Relaxed structures from a DFT study of these cases:
- a Si vacancy with added 2 H near the interface of amorphous SiO2 on amorphous InGaZnO4
- a Si vacancy near the interface of amorphous SiO2 on amorphous InGaZnO4

They can include metastable forms and reference structures, such as a clean host or a free molecule. Learned potentials proposed many of the starting structures, and made any amorphous part.

A periodic cell (Ga20H2In20O150Si34Zn20, charge +1, net moment 1 μB), relaxed in r2SCAN:
246
Lattice="11 0 0 0 11 0 0 0 26.3236" pbc="T T T"
O 4.768 10.331 0.032
Si 9.323 10.117 0.072
O 7.631 10.009 0.161
O 9.78 0.589 0.389
O 6.729 1.928 0.42
Zn 0.472 5.827 0.549
O 1.562 7.523 0.509
Zn 8.85 2.177 0.591
O 4.643 3.794 0.567
Ga 6.284 0.19 0.728
O 2.168 2.56 0.715
O 2.121 10.476 0.821
In 5.411 5.84 0.92
O 9.573 6.072 0.978
O 6.668 7.499 1.123
O 10.014 9.084 1.147
In 8.653 7.61 1.89
Ga 0.919 8.774 1.887
Zn 3.009 3.926 1.973
O 9.046 3.303 2.135
In 1.915 1.065 2.188
O 1.078 4.795 2.174
O 6.049 10.822 2.491
O 4.301 5.464 2.672
Zn 4.62 9.428 2.708
Ga 10.687 3.682 2.822
O 2.711 8.509 2.828
O 5.98 2.898 3.149
O 10.945 7.554 3.085
O 0.718 10.289 3.158
O 0.444 2.077 3.283
O 3.519 10.981 3.35
O 3.143 2.567 3.43
Zn 7.847 2.588 3.431
O 8.141 8.586 3.649
Zn 3.666 7.041 3.739
Ga 5.556 4.567 3.781
Zn 7.449 10.356 3.819
O 7.01 5.696 3.9
Zn 0.802 5.978 3.857
In 5.047 1.262 4.034
Ga 2.251 9.893 4.141
O 8.538 0.931 4.169
O 5.124 8.281 4.277
O 10.332 4.632 4.434
In 10.618 0.674 4.605
In 9.94 8.265 4.785
O 2.394 6.217 4.938
Zn 6.84 7.471 4.851
Ga 2.529 2.236 5.154
O 6.24 10.949 5.287
O 1.69 0.595 5.418
O 4.766 4.627 5.436
In 8.381 4.989 5.375
O 7.288 3.208 5.546
O 2.606 9.094 5.713
O 10.092 10.023 5.778
O 4.202 1.864 5.939
O 8.598 6.999 5.858
Zn 5.084 9.405 5.96
O 1.804 3.634 6.127
O 0.192 7.165 6.115
O 10.117 1.95 6.234
Zn 10.857 3.75 6.207
In 7.933 1.271 6.309
Ga 3.124 4.987 6.253
Ga 1.934 7.571 6.476
Ga 5.618 3.553 6.749
O 6.209 8.021 6.951
O 9.48 4.822 7.277
In 2.052 10.569 7.28
O 3.135 6.476 7.393
Ga 9.956 6.716 7.458
O 6.166 1.909 7.578
O 4.245 10.188 7.559
Ga 4.572 1.004 7.732
O 6.573 4.934 7.678
Zn 9.9 9.995 7.709
O 3.935 3.987 7.792
O 7.894 10.707 7.87
Zn 5.342 6.534 8.037
Ga 7.443 8.852 8.038
Zn 10.503 1.8 8.224
O 1.624 8.684 8.193
O 9.188 8.234 8.261
O 0.323 0.062 8.417
O 2.815 1.32 8.39
O 8.61 2.236 8.367
Ga 2.521 3.135 8.584
Ga 7.955 4.002 8.589
O 0.324 6.249 8.74
O 0.68 3.328 8.819
Ga 7.109 1.199 9.257
In 2.243 7.02 9.364
O 4.416 7.557 9.466
O 5.193 0.638 9.648
Ga 10.745 4.753 9.595
In 4.778 9.567 9.722
O 6.834 8.904 9.789
O 6.842 3.08 9.907
O 8.902 4.972 9.888
Zn 0.908 9.647 9.918
O 3.317 3.123 10.362
Zn 5.165 3.833 10.452
O 6.089 5.679 10.722
O 3.157 5.754 10.713
O 2.87 10.106 10.706
O 10.286 10.242 10.799
O 7.76 0.542 10.906
In 3.124 1.12 10.877
O 1.326 8.057 11.104
In 8.37 9.464 11.077
Ga 7.869 5.77 11.248
O 0.423 4.984 11.309
Ga 4.657 6.695 11.261
O 9.762 2.49 11.377
Zn 2.264 4.284 11.539
Ga 10.524 0.841 11.704
O 8.828 7.285 11.715
In 7.749 2.508 11.801
O 1.239 1.528 11.867
O 4.702 8.478 12
O 5.652 2.683 12.212
In 0.145 6.892 12.34
Zn 10.463 3.843 12.576
O 7.753 4.542 12.649
In 2.63 8.909 12.668
O 3.589 1.268 12.992
O 4.427 5.598 13.046
O 7.522 9.338 13.138
O 9.89 0.031 13.329
O 5.918 0.264 13.411
Si 5.097 1.683 13.419
Ga 5.657 9.333 13.383
O 2.279 4.142 13.483
O 2.126 6.864 13.451
O 10.206 5.523 13.645
O 10.386 8.393 13.647
Zn 8.513 7.713 13.693
O 1.363 10.182 13.733
In 6.017 4.382 13.815
Zn 7.89 0.149 13.856
In 1.793 1.961 13.907
Si 3.005 5.562 13.905
O 8.18 2.043 14.023
O 6.435 7.271 14.023
O 10.8 2.722 14.136
Si 10.817 9.891 14.081
O 4.118 9.269 14.455
O 5.261 2.67 14.682
O 6.051 6.353 14.89
Si 9.413 2.551 14.964
Si 9.779 5.409 15.187
O 8.751 6.688 15.419
O 8.972 4.039 15.498
O 3.383 5.575 15.488
O 10.374 10.056 15.65
O 2.205 1.737 15.846
Si 4.233 9.664 16.04
O 0.077 5.519 16.117
H 8.034 6.687 16.102
O 5.416 10.766 16.123
O 9.723 1.581 16.219
O 7.916 10.785 16.39
Si 9.527 0.026 16.616
O 2.904 10.294 16.691
O 4.824 8.395 16.837
O 4.509 3.787 17.046
Si 3.563 5.085 17.021
Si 2.541 0.851 17.116
Si 6.538 0.232 17.178
O 6.37 1.825 17.396
O 6.91 6.757 17.386
Si 0.589 5.421 17.634
O 2.091 4.815 17.653
Si 4.995 2.533 17.934
Si 5.435 7.344 17.879
O 3.821 1.426 17.956
O 4.339 6.168 17.952
O 9.929 10.742 18.142
O 1.305 0.84 18.162
H 7.481 6.626 18.153
O 0.586 6.939 18.21
O 10.558 4.524 18.5
O 6.453 10.492 18.613
Si 10.955 0.667 19.008
O 10.129 2.037 19.247
O 5.823 8.043 19.3
O 5.356 3.068 19.421
O 2.603 8.09 19.509
Si 1.163 7.357 19.652
Si 10.348 3.536 19.769
Si 5.879 9.598 19.834
O 4.337 9.931 20.206
O 0.288 0 20.426
O 3.131 3.997 20.436
O 0.168 8.373 20.423
O 1.356 6.012 20.511
O 0.664 3.505 20.688
Si 4.709 3.831 20.676
O 9.101 4.058 20.682
O 5.29 5.341 20.834
Si 3.336 8.8 20.777
Si 1.782 4.573 21.086
O 6.713 9.816 21.188
Si 0.617 9.684 21.287
O 2.193 9.543 21.641
O 4.069 7.645 21.656
O 4.962 3.002 22.034
Si 5.031 6.402 22.034
Si 8.82 3.953 22.278
O 6.493 6.964 22.378
O 7.539 3.022 22.545
O 1.92 4.756 22.676
O 10.849 9.771 22.682
Si 6.767 10.368 22.737
O 8.904 8.033 22.819
O 6.076 0.825 22.872
Si 6.108 2.423 23.012
O 10.166 3.427 22.995
O 8.539 5.41 22.983
O 8.356 10.606 23.017
Si 7.856 6.88 23.203
O 4.378 5.583 23.295
Si 9.442 9.471 23.374
O 6.128 9.345 23.79
Si 2.928 5.093 23.881
O 5.77 2.886 24.529
Si 10.576 3.46 24.569
O 2.378 6.383 24.708
O 0.749 2.378 24.811
O 2.98 3.73 24.769
O 7.576 6.923 24.808
O 9.685 9.447 24.962
O 3 0.959 25.124
O 2.834 9.125 25.071
O 10.911 4.956 25.152
O 9.139 3.196 25.315
Si 2.257 2.407 25.422
In 8.71 5.286 25.642
In 6.201 8.484 25.62
Si 2.763 7.612 25.699
Si 3.162 10.512 25.893
Si 5.948 3.239 26.099
O 4.318 7.319 26.174
O 6.879 4.577 26.311

A periodic cell (Ga20H2In20O150Si34Zn20, charge +2), relaxed in r2SCAN:
246
Lattice="11 0 0 0 11 0 0 0 26.3236" pbc="T T T"
Si 9.331 10.111 0.083
O 4.769 10.31 0.063
O 7.638 9.996 0.173
O 9.784 0.575 0.454
O 6.742 1.917 0.455
O 1.568 7.508 0.52
Zn 8.855 2.168 0.607
O 4.657 3.774 0.588
Zn 0.471 5.818 0.551
Ga 6.293 0.176 0.739
O 2.175 2.545 0.732
O 2.117 10.45 0.838
In 5.415 5.826 0.91
O 9.566 6.053 0.983
O 6.645 7.504 1.143
O 10.022 9.062 1.146
In 8.637 7.603 1.872
Ga 0.927 8.769 1.879
Zn 3.027 3.91 1.973
In 1.919 1.051 2.197
O 9.062 3.29 2.159
O 1.091 4.784 2.181
O 6.056 10.819 2.509
O 4.311 5.459 2.678
Zn 4.632 9.417 2.705
Ga 10.708 3.673 2.834
O 2.73 8.496 2.839
O 10.97 7.548 3.093
O 5.991 2.897 3.174
O 0.725 10.275 3.178
O 0.462 2.071 3.314
O 3.155 2.557 3.445
Zn 7.852 2.587 3.443
O 3.524 10.969 3.364
O 8.154 8.585 3.643
Zn 3.685 7.03 3.744
Ga 5.561 4.57 3.788
Zn 0.83 5.973 3.841
Zn 7.463 10.352 3.818
O 7.018 5.695 3.908
In 5.045 1.257 4.036
Ga 2.263 9.867 4.145
O 8.546 0.933 4.185
O 5.137 8.281 4.299
O 10.354 4.626 4.448
In 10.632 0.658 4.616
In 9.954 8.26 4.777
Zn 6.857 7.474 4.851
O 2.404 6.215 4.957
Ga 2.532 2.228 5.165
O 6.263 10.95 5.293
O 1.688 0.591 5.444
O 4.777 4.624 5.45
In 8.402 4.991 5.363
O 7.307 3.211 5.569
O 2.611 9.092 5.733
O 10.054 10.023 5.778
O 8.608 7.001 5.857
O 4.206 1.849 5.951
Zn 5.104 9.404 5.974
O 1.814 3.626 6.149
O 0.198 7.191 6.141
Zn 10.87 3.751 6.216
In 7.925 1.257 6.308
O 10.122 1.941 6.261
Ga 3.136 4.978 6.269
Ga 1.95 7.555 6.47
Ga 5.637 3.557 6.76
O 6.225 8.026 6.973
O 9.488 4.824 7.274
In 2.076 10.566 7.294
O 3.151 6.478 7.41
Ga 9.965 6.715 7.472
O 6.176 1.906 7.584
O 4.267 10.186 7.573
Ga 4.577 1.007 7.742
O 6.572 4.938 7.705
Zn 9.903 9.985 7.705
O 3.945 3.983 7.806
O 7.893 10.715 7.893
Zn 5.339 6.543 8.029
Ga 7.45 8.852 8.075
Zn 10.514 1.795 8.241
O 1.641 8.701 8.236
O 9.197 8.233 8.276
O 0.325 0.056 8.421
O 2.822 1.316 8.413
O 8.632 2.244 8.373
Ga 2.528 3.133 8.598
Ga 7.976 4.013 8.581
O 0.347 6.242 8.746
O 0.686 3.322 8.841
Ga 7.116 1.176 9.243
In 2.257 7.021 9.379
O 4.437 7.547 9.491
Ga 10.765 4.757 9.618
O 5.204 0.641 9.662
O 6.846 8.906 9.824
In 4.788 9.567 9.754
O 6.874 3.066 9.904
O 8.919 4.996 9.868
Zn 0.895 9.638 9.921
O 3.329 3.142 10.378
Zn 5.191 3.813 10.446
O 2.883 10.123 10.734
O 6.096 5.651 10.818
O 3.138 5.779 10.77
O 10.295 10.264 10.799
O 7.759 0.513 10.896
In 3.14 1.136 10.91
O 1.33 8.079 11.119
In 8.38 9.447 11.137
Ga 7.907 5.775 11.242
O 0.405 4.987 11.347
Ga 4.657 6.701 11.288
O 9.775 2.484 11.363
Zn 2.255 4.284 11.568
Ga 10.554 0.854 11.729
O 8.845 7.3 11.719
In 7.767 2.452 11.804
O 1.256 1.562 11.887
O 4.71 8.484 12.025
O 5.676 2.699 12.207
In 0.185 6.898 12.381
Zn 10.35 3.894 12.591
O 7.856 4.491 12.605
In 2.631 8.95 12.695
O 3.601 1.328 13.023
O 4.447 5.621 13.105
O 7.509 9.308 13.209
O 9.858 0.033 13.319
O 5.932 0.296 13.433
Si 5.115 1.721 13.439
Ga 5.64 9.362 13.425
O 2.286 4.173 13.512
O 2.147 6.889 13.482
In 6.07 4.418 13.726
O 10.169 5.589 13.684
Zn 8.564 7.714 13.726
O 10.411 8.417 13.66
O 1.347 10.241 13.721
In 1.782 2.019 13.93
Zn 7.88 0.13 13.974
O 8.171 2.045 14.03
Si 3.018 5.582 13.954
O 6.735 6.635 14.042
O 10.767 2.769 14.133
Si 10.813 9.926 14.086
O 5.802 7.454 14.44
O 4.041 9.39 14.441
O 5.311 2.749 14.672
Si 9.387 2.588 14.973
Si 9.777 5.44 15.235
O 8.922 4.082 15.493
O 3.389 5.592 15.535
O 8.816 6.759 15.541
O 10.372 10.104 15.651
O 2.207 1.804 15.863
Si 4.166 9.71 16.044
O 0.094 5.468 16.134
O 5.4 10.756 16.141
O 9.71 1.627 16.231
H 8.054 6.743 16.171
O 7.907 10.822 16.347
Si 9.521 0.067 16.62
O 2.855 10.354 16.709
O 4.708 8.396 16.809
Si 2.507 0.913 17.141
O 4.542 3.82 17.088
Si 3.529 5.068 17.064
Si 6.531 0.238 17.179
O 6.662 6.602 17.164
O 6.354 1.828 17.397
O 2.064 4.72 17.664
Si 0.584 5.379 17.662
H 6.97 5.879 17.726
Si 5.326 7.333 17.842
O 3.798 1.462 17.98
Si 4.994 2.543 17.964
O 4.207 6.189 18.028
O 9.9 10.771 18.144
O 1.258 0.911 18.166
O 0.626 6.903 18.212
O 10.523 4.515 18.523
O 6.49 10.492 18.607
Si 10.924 0.686 19.03
O 5.848 8.035 19.211
O 10.079 2.037 19.303
O 5.379 3.059 19.451
O 2.619 8.092 19.509
Si 1.191 7.34 19.656
Si 10.321 3.541 19.805
Si 5.906 9.57 19.806
O 4.367 9.914 20.178
O 3.13 3.95 20.448
O 0.192 8.353 20.424
O 0.286 10.983 20.42
O 1.399 5.999 20.519
O 0.652 3.506 20.7
Si 4.709 3.814 20.702
O 9.088 4.079 20.725
O 5.274 5.331 20.845
Si 3.356 8.804 20.773
Si 1.791 4.552 21.095
O 6.728 9.762 21.173
Si 0.632 9.671 21.282
O 2.213 9.555 21.63
O 4.098 7.654 21.653
Si 5.036 6.397 22.044
O 4.964 2.996 22.064
Si 8.818 3.944 22.319
O 6.507 6.934 22.39
O 7.539 3.011 22.583
O 1.927 4.728 22.687
O 10.866 9.751 22.679
Si 6.778 10.34 22.715
O 6.085 0.799 22.837
O 8.921 8.013 22.849
Si 6.11 2.392 23.024
O 10.17 3.407 23.016
O 8.365 10.585 22.996
O 8.543 5.39 23.063
Si 7.859 6.874 23.232
O 4.376 5.586 23.309
Si 9.458 9.464 23.373
O 6.138 9.334 23.785
Si 2.93 5.079 23.89
O 5.767 2.82 24.553
Si 10.588 3.437 24.586
O 2.368 6.367 24.717
O 0.762 2.357 24.829
O 2.989 3.721 24.79
O 7.571 6.931 24.837
O 9.702 9.479 24.963
O 2.837 9.112 25.083
O 3.011 0.942 25.151
O 10.919 4.934 25.168
O 9.153 3.172 25.338
Si 2.269 2.393 25.436
In 8.716 5.272 25.628
In 6.192 8.479 25.619
Si 2.763 7.595 25.701
Si 3.164 10.492 25.91
Si 5.956 3.215 26.11
O 4.318 7.301 26.171
O 6.882 4.561 26.298

A periodic cell (Ga20H2In20O150Si34Zn20, charge +2), relaxed in r2SCAN:
246
Lattice="11 0 0 0 11 0 0 0 26.3236" pbc="T T T"
Si 9.332 10.106 0.083
O 4.761 10.295 0.081
O 7.64 9.987 0.168
O 6.74 1.909 0.446
O 9.776 0.567 0.482
O 1.568 7.495 0.519
Zn 8.847 2.163 0.617
O 4.659 3.767 0.586
Zn 0.471 5.809 0.551
Ga 6.294 0.168 0.734
O 2.179 2.531 0.736
O 2.104 10.433 0.839
In 5.416 5.817 0.904
O 9.561 6.041 0.983
O 10.022 9.051 1.14
O 6.634 7.502 1.151
In 8.63 7.595 1.863
Ga 0.934 8.764 1.871
Zn 3.032 3.899 1.969
In 1.92 1.039 2.198
O 9.059 3.283 2.168
O 1.093 4.774 2.179
O 6.065 10.815 2.507
O 4.312 5.451 2.675
Zn 4.642 9.407 2.696
Ga 10.71 3.665 2.834
O 2.739 8.487 2.835
O 10.98 7.542 3.088
O 5.993 2.892 3.171
O 0.73 10.264 3.181
O 0.461 2.061 3.31
O 3.156 2.547 3.444
O 3.53 10.959 3.358
Zn 7.853 2.586 3.459
O 8.159 8.582 3.637
Zn 3.693 7.023 3.74
Ga 5.563 4.565 3.785
Zn 0.837 5.965 3.834
Zn 7.471 10.348 3.814
O 7.019 5.69 3.908
In 5.048 1.25 4.031
Ga 2.273 9.855 4.141
O 8.553 0.927 4.187
O 5.144 8.276 4.3
O 10.359 4.62 4.445
In 10.642 0.649 4.618
In 9.961 8.256 4.768
Zn 6.864 7.471 4.852
O 2.409 6.212 4.954
Ga 2.541 2.223 5.168
O 6.27 10.943 5.288
O 1.696 0.586 5.445
O 4.778 4.616 5.446
In 8.405 4.988 5.361
O 7.316 3.201 5.559
O 2.618 9.087 5.733
O 8.614 6.999 5.848
O 10.052 10.017 5.774
O 4.216 1.846 5.95
Zn 5.111 9.397 5.977
O 1.818 3.623 6.141
O 0.202 7.193 6.139
Zn 10.876 3.748 6.214
In 7.931 1.248 6.306
O 10.133 1.933 6.266
Ga 3.14 4.974 6.269
Ga 1.956 7.546 6.46
Ga 5.633 3.546 6.755
O 6.238 8.019 6.972
O 9.495 4.821 7.261
In 2.091 10.561 7.295
O 3.156 6.477 7.406
Ga 9.975 6.709 7.472
O 6.181 1.897 7.578
O 4.278 10.178 7.574
O 6.575 4.93 7.692
Zn 9.912 9.976 7.699
Ga 4.584 0.997 7.751
O 3.946 3.979 7.804
O 7.899 10.711 7.89
Zn 5.348 6.539 8.032
Ga 7.457 8.847 8.081
Zn 10.52 1.793 8.246
O 1.642 8.705 8.242
O 9.206 8.229 8.271
O 0.33 0.052 8.418
O 2.829 1.313 8.408
O 8.639 2.243 8.362
Ga 2.535 3.127 8.607
Ga 7.977 4.011 8.575
O 0.36 6.233 8.739
O 0.692 3.319 8.842
Ga 7.121 1.164 9.231
In 2.267 7.024 9.376
O 4.448 7.538 9.492
Ga 10.768 4.756 9.619
O 5.215 0.632 9.663
O 8.921 5.01 9.843
O 6.862 8.9 9.83
In 4.801 9.557 9.792
O 6.881 3.055 9.892
Zn 0.9 9.642 9.923
O 3.334 3.144 10.384
Zn 5.202 3.803 10.455
O 2.879 10.136 10.736
O 6.101 5.638 10.823
O 3.133 5.782 10.772
O 10.309 10.281 10.796
O 7.765 0.498 10.88
In 3.148 1.143 10.942
O 1.332 8.085 11.112
Ga 7.917 5.786 11.228
In 8.399 9.439 11.153
O 9.779 2.482 11.334
Ga 4.662 6.692 11.305
O 0.384 4.988 11.356
Zn 2.237 4.289 11.565
Ga 10.574 0.87 11.741
O 8.874 7.3 11.7
In 7.771 2.425 11.794
O 1.267 1.592 11.896
O 4.712 8.499 12.004
O 5.687 2.688 12.194
In 0.189 6.906 12.386
Zn 10.254 3.935 12.583
O 7.915 4.466 12.561
In 2.64 8.958 12.704
O 3.601 1.358 13.051
O 4.454 5.625 13.093
O 7.528 9.318 13.199
O 9.854 0.047 13.311
Si 5.128 1.731 13.447
Ga 5.649 9.318 13.449
O 5.917 0.289 13.46
O 2.283 4.205 13.507
O 2.155 6.905 13.478
O 10.394 8.429 13.645
In 6.117 4.447 13.701
O 10.154 5.624 13.702
Zn 8.565 7.694 13.74
O 1.336 10.241 13.701
O 6.787 6.628 13.848
In 1.776 2.093 13.936
Zn 7.865 0.125 13.994
O 8.157 2.043 14.013
Si 3.032 5.601 13.953
O 10.734 2.789 14.095
Si 10.804 9.936 14.077
O 5.878 7.486 14.393
O 4.029 9.362 14.449
O 5.347 2.784 14.654
Si 9.369 2.596 14.957
Si 9.777 5.444 15.257
O 8.904 4.09 15.473
O 3.419 5.616 15.529
O 8.845 6.775 15.581
O 10.361 10.111 15.64
O 2.152 2.022 15.889
H 6.196 7.148 15.938
O 0.105 5.43 16.138
Si 4.05 9.744 16.05
O 9.697 1.631 16.21
O 5.39 10.653 16.178
H 8.136 6.803 16.268
O 7.896 10.818 16.34
O 2.745 10.529 16.547
Si 9.509 0.073 16.611
O 6.517 7.055 16.864
O 4.549 3.801 17.047
O 4.303 8.464 16.985
Si 2.452 1.045 17.108
Si 3.563 5.067 17.056
Si 6.516 0.203 17.186
O 6.326 1.793 17.373
O 2.097 4.737 17.665
Si 0.605 5.361 17.666
Si 5.229 7.433 17.822
Si 4.991 2.543 17.948
O 3.77 1.486 17.965
O 4.289 6.144 18.027
O 1.213 1.009 18.144
O 9.895 10.784 18.133
O 0.627 6.886 18.217
O 10.559 4.483 18.528
O 6.502 10.495 18.634
Si 10.905 0.709 19.024
O 5.841 8.036 19.199
O 10.031 2.03 19.345
O 5.373 3.055 19.435
O 2.624 8.049 19.538
Si 1.183 7.319 19.666
Si 10.32 3.536 19.821
Si 5.905 9.559 19.815
O 4.364 9.897 20.193
O 3.129 3.955 20.438
O 0.188 8.347 20.42
O 0.316 10.976 20.386
O 1.361 5.977 20.536
O 0.655 3.472 20.714
Si 4.71 3.815 20.686
O 9.103 4.108 20.743
Si 3.356 8.784 20.789
O 5.275 5.326 20.858
Si 1.786 4.533 21.097
O 6.725 9.742 21.186
Si 0.633 9.67 21.265
O 2.208 9.54 21.636
O 4.101 7.647 21.683
O 4.96 2.99 22.05
Si 5.04 6.385 22.057
Si 8.82 3.948 22.328
O 6.512 6.925 22.409
O 7.536 3.019 22.582
O 1.937 4.707 22.689
O 10.852 9.771 22.655
Si 6.768 10.336 22.72
O 6.082 0.798 22.829
O 8.927 8.013 22.862
Si 6.105 2.392 23.012
O 10.166 3.396 23.027
O 8.353 10.583 23.01
O 8.55 5.386 23.098
Si 7.864 6.875 23.245
O 4.385 5.573 23.328
Si 9.459 9.472 23.37
O 6.119 9.34 23.796
Si 2.936 5.063 23.892
O 5.761 2.815 24.545
Si 10.59 3.42 24.593
O 2.365 6.349 24.719
O 0.762 2.339 24.836
O 2.99 3.705 24.796
O 7.578 6.94 24.853
O 9.722 9.498 24.959
O 2.835 9.098 25.084
O 3.011 0.926 25.158
O 10.921 4.919 25.175
Si 2.271 2.379 25.439
O 9.157 3.158 25.351
In 8.718 5.262 25.618
In 6.184 8.47 25.619
Si 2.761 7.579 25.698
Si 3.158 10.476 25.914
Si 5.954 3.208 26.1
O 4.317 7.288 26.169
O 6.882 4.553 26.29

A periodic cell (Ga20H2In20O150Si34Zn20, charge +2), relaxed in r2SCAN:
246
Lattice="11 0 0 0 11 0 0 0 26.3236" pbc="T T T"
Si 9.338 10.105 0.088
O 4.767 10.293 0.087
O 7.647 9.986 0.174
O 9.783 0.566 0.488
O 6.746 1.907 0.451
O 1.575 7.493 0.525
Zn 8.854 2.161 0.622
O 4.666 3.766 0.591
Zn 0.478 5.806 0.555
Ga 6.301 0.166 0.739
O 2.186 2.528 0.739
O 2.11 10.431 0.844
In 5.424 5.815 0.91
O 9.569 6.039 0.987
O 10.029 9.049 1.145
O 6.641 7.501 1.157
In 8.638 7.593 1.868
Ga 0.94 8.762 1.876
Zn 3.038 3.896 1.974
In 1.927 1.038 2.203
O 9.066 3.28 2.173
O 1.101 4.771 2.183
O 6.072 10.814 2.512
O 4.319 5.449 2.681
Zn 4.649 9.406 2.7
Ga 10.717 3.663 2.838
O 2.747 8.485 2.84
O 10.987 7.54 3.093
O 6 2.889 3.176
O 0.737 10.262 3.186
O 0.468 2.059 3.314
O 3.163 2.545 3.448
O 3.537 10.957 3.362
Zn 7.86 2.583 3.464
O 8.166 8.579 3.642
Zn 3.701 7.021 3.745
Ga 5.569 4.562 3.79
Zn 0.844 5.963 3.839
Zn 7.478 10.345 3.819
O 7.026 5.688 3.912
In 5.055 1.248 4.036
Ga 2.28 9.853 4.145
O 8.561 0.925 4.192
O 5.151 8.274 4.304
O 10.366 4.618 4.45
In 10.649 0.647 4.622
In 9.968 8.253 4.772
Zn 6.87 7.469 4.857
O 2.416 6.21 4.959
Ga 2.548 2.221 5.173
O 6.277 10.941 5.293
O 1.703 0.584 5.449
In 8.412 4.986 5.364
O 4.785 4.614 5.451
O 7.323 3.198 5.564
O 2.625 9.085 5.738
O 10.06 10.014 5.779
O 8.621 6.997 5.853
O 4.223 1.844 5.955
Zn 5.118 9.395 5.982
O 1.825 3.622 6.145
O 0.208 7.19 6.144
Zn 10.883 3.746 6.219
In 7.937 1.246 6.311
O 10.139 1.931 6.271
Ga 3.147 4.972 6.274
Ga 1.962 7.544 6.464
Ga 5.64 3.544 6.76
O 6.245 8.017 6.977
O 9.501 4.819 7.265
In 2.098 10.559 7.3
O 3.162 6.476 7.411
Ga 9.981 6.707 7.476
O 6.188 1.895 7.582
O 4.284 10.176 7.579
O 6.582 4.928 7.697
Zn 9.919 9.973 7.704
Ga 4.591 0.995 7.756
O 3.953 3.977 7.809
O 7.907 10.709 7.895
Zn 5.355 6.537 8.038
Ga 7.464 8.845 8.086
O 1.648 8.703 8.246
Zn 10.526 1.791 8.251
O 9.213 8.226 8.275
O 0.337 0.05 8.422
O 2.836 1.312 8.413
O 8.646 2.241 8.367
Ga 2.542 3.126 8.612
Ga 7.984 4.009 8.579
O 0.366 6.231 8.743
O 0.698 3.317 8.847
Ga 7.127 1.163 9.236
In 2.273 7.022 9.38
O 4.455 7.537 9.497
Ga 10.775 4.754 9.624
O 5.221 0.63 9.668
O 8.927 5.008 9.847
O 6.869 8.899 9.835
In 4.808 9.556 9.798
O 6.888 3.053 9.897
Zn 0.906 9.641 9.927
O 3.34 3.143 10.389
Zn 5.208 3.801 10.459
O 2.886 10.136 10.741
O 6.107 5.637 10.827
O 3.139 5.781 10.777
O 10.316 10.281 10.801
O 7.772 0.497 10.884
In 3.155 1.142 10.948
O 1.338 8.084 11.116
Ga 7.923 5.786 11.232
In 8.406 9.438 11.159
O 9.785 2.482 11.339
Ga 4.668 6.691 11.311
O 0.391 4.987 11.361
Zn 2.244 4.288 11.57
Ga 10.581 0.87 11.747
O 8.881 7.299 11.704
In 7.778 2.424 11.799
O 1.274 1.591 11.902
O 4.719 8.499 12.009
O 5.694 2.687 12.199
In 0.195 6.906 12.39
Zn 10.26 3.934 12.587
O 7.921 4.466 12.566
In 2.646 8.957 12.709
O 3.608 1.358 13.057
O 4.46 5.626 13.098
O 7.535 9.318 13.203
O 9.86 0.047 13.316
O 5.924 0.288 13.465
Si 5.135 1.731 13.452
O 2.29 4.206 13.513
O 2.161 6.905 13.482
Ga 5.655 9.317 13.454
O 10.4 8.429 13.649
In 6.123 4.447 13.706
O 10.161 5.623 13.706
Zn 8.571 7.693 13.745
O 1.341 10.24 13.707
In 1.783 2.094 13.942
O 6.792 6.629 13.851
Zn 7.872 0.125 13.999
O 8.164 2.043 14.018
Si 3.038 5.602 13.958
O 10.741 2.788 14.1
Si 10.81 9.935 14.082
O 5.885 7.487 14.398
O 4.035 9.362 14.454
O 5.354 2.784 14.659
Si 9.376 2.596 14.962
Si 9.784 5.444 15.261
O 8.912 4.089 15.479
O 3.425 5.618 15.534
O 8.851 6.774 15.585
O 10.366 10.11 15.645
O 2.157 2.023 15.895
H 6.205 7.153 15.945
O 0.112 5.432 16.143
Si 4.057 9.745 16.055
O 9.704 1.631 16.214
O 5.396 10.655 16.184
H 8.143 6.801 16.272
O 7.901 10.818 16.346
Si 9.515 0.073 16.616
O 2.751 10.53 16.552
O 6.524 7.056 16.871
O 4.31 8.465 16.99
Si 2.459 1.046 17.113
O 4.556 3.803 17.052
Si 3.569 5.068 17.061
Si 6.522 0.204 17.192
O 6.333 1.794 17.378
O 2.103 4.737 17.67
Si 0.611 5.362 17.671
Si 5.235 7.434 17.828
O 3.776 1.488 17.97
Si 4.998 2.545 17.952
O 4.294 6.145 18.033
O 9.902 10.784 18.139
O 1.221 1.009 18.151
O 0.634 6.888 18.222
O 10.565 4.485 18.533
O 6.508 10.496 18.64
Si 10.912 0.71 19.03
O 5.845 8.038 19.205
O 10.037 2.032 19.349
O 5.379 3.058 19.44
O 2.631 8.051 19.543
Si 1.19 7.32 19.671
Si 10.326 3.538 19.825
Si 5.911 9.56 19.822
O 4.37 9.9 20.2
O 3.135 3.954 20.444
O 0.195 8.348 20.425
O 0.319 10.977 20.392
O 1.369 5.978 20.541
O 0.661 3.474 20.718
Si 4.716 3.815 20.692
O 9.108 4.109 20.747
Si 3.362 8.786 20.796
O 5.279 5.327 20.864
Si 1.792 4.534 21.102
O 6.731 9.743 21.192
Si 0.638 9.671 21.271
O 2.214 9.543 21.642
O 4.106 7.648 21.69
O 4.967 2.99 22.054
Si 5.046 6.386 22.063
Si 8.826 3.947 22.332
O 6.518 6.925 22.414
O 7.543 3.017 22.587
O 1.943 4.707 22.695
O 10.858 9.771 22.661
Si 6.774 10.335 22.726
O 6.087 0.798 22.836
O 8.933 8.012 22.867
Si 6.112 2.392 23.017
O 10.172 3.394 23.032
O 8.359 10.583 23.016
O 8.556 5.385 23.104
O 4.391 5.573 23.333
Si 7.87 6.874 23.251
Si 9.465 9.471 23.375
O 6.125 9.339 23.802
Si 2.942 5.061 23.897
O 5.768 2.816 24.55
Si 10.597 3.418 24.597
O 2.371 6.345 24.727
O 0.768 2.337 24.84
O 2.997 3.702 24.8
O 7.584 6.939 24.858
O 9.728 9.497 24.965
O 2.842 9.095 25.09
O 3.018 0.923 25.162
O 10.928 4.916 25.179
Si 2.277 2.376 25.443
O 9.164 3.155 25.355
In 8.725 5.26 25.622
In 6.191 8.469 25.625
Si 2.768 7.576 25.704
Si 3.165 10.473 25.919
Si 5.961 3.207 26.105
O 4.324 7.286 26.175
O 6.89 4.552 26.296
